Computed values

1. S4SnV in P2/c, No. 13, neutral sulfur vacancy defect (next to 2 Sn and 1 V), 24-site supercell, all Δμ = 0 relative to the elemental phases: HSE06+D3(BJ) (remark: doubtful: it includes the strain energy of another functional's geometry) formation energy 0.02 eV
2. GeS4Sc6Sn in C2/m, No. 12: GGA-PBEsol volume 18.6 Å³/atom
3. NiWO4 in P2/c, Au substituting for Ni, 1 in 4: optPBE-vdW (remark: not the ground state; doubtful: the moment doesn't fit the electron count, so bands are partly filled on this k-mesh) net spin moment of the cell 1.817 μB, largest spin moment on one atom 1.536 μB
4. BeTe2Zn in Pmc2_1, No. 26, neutral zinc antisite on the tellurium site (site 1 of 2), 32-atom simulation cell: r2SCAN+rVV10 (remark: doubtful: the result may have an error that comes from the set-up or the analysis) largest spin moment on one atom 0.207 μB